First-principles data

- PdMnAsCl (P3m1), at p = 4 GPa: DFT-PBEsol magnetic moment 0.72 μB/atom